Calculated properties

## Ga₂Al₄P₅As [P3m1, no. 156]
TASK results
calculated band gap: 2.19 eV